Calculated properties

At the r²SCAN on r²SCAN+rVV10 geometries level, a free-standing (101) film of 6 cation layers cut from anatase (I41/amd) TiO2 (2×1 cell, bare, doped with 2 Nd for Ti and 1 O vacancy per 39 Å² cell, dopants in the second cation layer) (remark: the same calculation in r2SCAN+rVV10 missed its lab check; includes a move of the O vacancy to the surface) shows a ΔE_seg from the slab center, negative if favorable of -0.096 eV per Nd.